Computed values

Formula, Symmetry, Theory, r2SCAN-calculated gap including spin-orbit effects [eV]
RhSbSe, Pca21, r²SCAN + spin-orbit coupling, 0.80
K3Y3SnS8, #166, r²SCAN + spin-orbit coupling, 1.09
Rb2LiVSe4, Fddd, r²SCAN + spin-orbit coupling, 1.37
BaLaInS4, #11, r²SCAN + spin-orbit coupling, 2.01
ZnS2O6Cl2, #147, r²SCAN + spin-orbit coupling, 4.80
Ag2HgSnSe3S, Cm, r²SCAN + spin-orbit coupling, 0.11
KNaPtF6, #149, r²SCAN + spin-orbit coupling, 3.10
CaLaGaO4, Pnma, r²SCAN + spin-orbit coupling, 4.07